DFT (r2SCAN) predicts that the (100) facet of Ga2Si2O7 (space group P21/c) has a semilocal electron affinity of 4.43 eV and a semilocal ionisation energy of 9.02 eV.